First-principles data

- CdZn2SeTeS (space group Cm): HSE06 computed band gap E_g 1.43 eV